HSE06 (relaxed in HSE06) gives nitrogen substituting for oxygen in amorphous InGaZnO₄ with a low density of 5.53 g/cm³ (at an O site originally bonded to Zn at 1.96 Å, In at 2.05 Å, In at 2.07 Å) (remark: a learned potential made the glass; not checked against measurements, and a related check on crystals missed; one site in one model) an energy of reaction of ½N₂ with the oxygen vacancy of charge 0 to give a filled site of charge -1 (Fermi level at the bottom of the conduction band, negative if energetically favourable) of 0.54 eV and an energy of reaction of ½N₂ with the oxygen vacancy of charge +2 to give a filled site of charge -1 (Fermi level at the bottom of the conduction band, negative if energetically favourable) of -0.47 eV.